Calculated properties

With HISS, we obtain for substitutional C on the O site in wurtzite zinc monoxide (P6$_3$mc) (spin state with total moment 1 μB for defect charge +3 and 0 μB for defect charge +2, metastable form of the defect at charge +3) (remark: one charge is never the lowest (negative U)) a mass-weighted displacement ΔQ between the charge states (+3/+2) of 6.07 amu^½ Å and a largest displacement of an atom between the charge states (+3/+2) of 0.35 Å.

Calculations on Ge on Al's site next to a vacancy of N in wurtzite AlN (P63mc) (net spin 0 μB at charge +2 and 1 μB at charge +1) with HSE06 yield a mass-weighted displacement ΔQ between the charge states (+2/+1) of 2.67 amu^½ Å and a largest displacement of an atom between the charge states (+2/+1) of 0.35 Å.